Calculated properties

Crystal & Symmetry & System & Functional & Remark & Surface energy [J/m2] \\
\hline
intermetallic Ba2Zn (110) surface & I4/mmm, No. 139 & d_slab = 14.3 Å & r²SCAN+SOC & doubtful: it includes the strain energy of another functional's geometry & 0.41 \\
In5AlAs6 & P31m & (10-10) surface, 12.7 Å film & DFT-r2SCAN & - & 0.52 \\
intermetallic NbCo (10-10) surface & P6_3/mmc, No. 194 & d_slab = 4.3 Å & BEEF-vdW & doubtful: it includes the strain energy of another functional's geometry & 2.74 \\
DyS & Fm-3m & (110) surface, 7.8 Å film & DFT-PBEsol & not the ground state; doubtful: the run may have ended in a false, metastable or unconverged electronic or spin state & 1.23 \\
intermetallic La3Zn2Sn2 (100) surface & Immm, No. 71 & d_slab = 8.9 Å & WC & doubtful: it includes the strain energy of another functional's geometry & 1.24 \\
intermetallic V2Ni3 (110) surface & Cmcm, No. 63 & d_slab = 8.3 Å & r²SCAN+rVV10 & doubtful: it includes the strain energy of another functional's geometry & 2.96 \\
intermetallic NiSn6Bi (110) surface & C2/m, No. 12 & d_slab = 10.3 Å & DFT (LDA) & doubtful: it includes the strain energy of another functional's geometry & 0.64 \\
gold bismuth telluride AuBiTe & P2_13, No. 198 & (001) slab, d_slab = 3.4 Å & DFT-HSE06 & doubtful: it includes the strain energy of another functional's geometry & 0.13 \\